Cd₂P₃I (C2/c, monoclinic) by PBE → orientationally averaged refractive index in the long-wavelength limit 3.255
TiSiO₄ (F4̄3m, cubic) by r²SCAN → orientationally averaged refractive index in the long-wavelength limit 1.569, refractive index difference n_e − n_o 0.000